Calculated properties

AlIn₂N₅Y₂ (space group R3̄m)
functional: HSE06
formation enthalpy: -0.77 eV/atom

SrPbCdO2Br2 (space group Cm)
functional: vdW-DF-C09
remark: doubtful
direction-averaged hole mass m_h (harmonic mean): 1.811 mₑ

BiGaO₃ (space group Cm), biaxially strained by +2% in the (001) plane
functional: MACE-MPA-0 (machine-learned potential)
V/N: 14.2 Å³/atom

Br₃Zn (space group C2), fixed HgBr₃ cell
functional: DD-PBE0
computed energy gap: 4.76 eV

K₂Mg₂PSb (space group P4mm), SL with (m, n) = (1, 1)
functional: HLE17
remark: doubtful
direction-averaged hole mass m_h (harmonic mean): 0.731 mₑ

B2Al4N5P (space group P3m1)
functional: r²SCAN
N(E) within ~0.4 eV of E_F: 0.075 states/eV per atom

Pb₅S₆Sn (space group P3̄m1), fixed Pb₅SnSe₆ cell
functional: r²SCAN
computed energy gap: 0.80 eV

AgScSe₄Si (space group I4̄)
functional: HSE06
computed lowest direct bandgap: 2.720 eV
direction-averaged hole mass m_h (harmonic mean): 1.647 mₑ